amorphous In-Ga-Zn oxide (In:Ga:Zn = 1:3:2), Ga atom (bonded to 4 O; 3.05 Å from the defect) at an O vacancy holding two H (charge +2; as one H on metal and a hydroxyl; the missing O was bonded to 1 Ga and 3 Zn; nearest metals Ga at 1.7 Å, Zn at 2.1 Å, Zn at 2.2 Å, Zn at 2.7 Å and Ga at 3.0 Å)
functional: r2SCAN
remark: not checked against measurements; a learned potential made the glass; includes a lasting rearrangement of the glass; without the cell's charged background, about 0.2 eV higher per unit of positive charge; with the core hole its sign may differ
initial-state Ga 1s core-level binding energy shift relative to the Ga average in the defect-free film: 0.09 eV
Ga 1s binding energy shift in the initial-state approximation, relative to the same atom without the defect: 0.22 eV

glassy InGaZnO₄, Ga atom (bonded to 5 O; to 6 O without the defect; 2.34 Å from the defect) at an O vacancy (charge +2; the missing O was bonded to 2 In and 2 Ga; nearest metals Ga at 2.2 Å, In at 2.3 Å, Ga at 2.3 Å, In at 2.7 Å and Zn at 3.0 Å)
functional: r2SCAN
remark: not checked against measurements; a learned potential made the glass; includes a lasting rearrangement of the glass; without the cell's charged background, about 0.2 eV higher per unit of positive charge; with the core hole its sign may differ
initial-state Ga 1s core-level binding energy shift relative to the Ga average in the defect-free film: 0.23 eV
Ga 1s binding energy shift in the initial-state approximation, relative to the same atom without the defect: 0.29 eV

amorphous Ga2O3, Ga atom (bonded to 4 O; to 5 O without the defect; 2.12 Å from the defect) at an O vacancy (charge 0; the missing O was bonded to 3 Ga; nearest metals Ga at 1.4 Å, Ga at 1.6 Å, Ga at 2.1 Å, Ga at 3.0 Å and Ga at 3.4 Å)
functional: r2SCAN
remark: not checked against measurements; a learned potential made the glass; with the core hole its sign may differ
initial-state Ga 1s core-level binding energy shift relative to the Ga average in the defect-free film: 0.41 eV
Ga 1s binding energy shift in the initial-state approximation, relative to the same atom without the defect: 0.52 eV

amorphous In-Ga-Zn oxide (In:Ga:Zn = 1:3:6), Ga atom (bonded to 4 O; 3.77 Å from the defect) at an O vacancy holding one H (charge -1; as H on metal; the missing O was bonded to 1 Ga and 2 Zn; nearest metals Ga at 1.5 Å, Zn at 1.7 Å, Zn at 1.8 Å, Zn at 2.7 Å and Ga at 3.3 Å)
functional: r2SCAN
remark: not checked against measurements; a learned potential made the glass; metals trap two of the electrons, and in HSE06 such forms are almost never as stable as charge +1; without the cell's charged background, about 0.2 eV higher per unit of positive charge; with the core hole its sign may differ
initial-state Ga 1s core-level binding energy shift relative to the Ga average in the defect-free film: -0.19 eV
Ga 1s binding energy shift in the initial-state approximation, relative to the same atom without the defect: -0.24 eV

amorphous In-Ga-Zn oxide (In:Ga:Zn = 3:2:1), Ga atom (bonded to 4 O; 2.88 Å from the defect) at an O vacancy holding two H (charge +2; as one H on metal and a hydroxyl; the missing O was bonded to 2 In and 1 Zn; nearest metals In at 1.9 Å, Zn at 2.3 Å, In at 2.6 Å, Ga at 2.9 Å and Ga at 3.3 Å)
functional: r2SCAN
remark: not checked against measurements; a learned potential made the glass; without the cell's charged background, about 0.2 eV higher per unit of positive charge; with the core hole its sign may differ
initial-state Ga 1s core-level binding energy shift relative to the Ga average in the defect-free film: 0.27 eV
Ga 1s binding energy shift in the initial-state approximation, relative to the same atom without the defect: 0.11 eV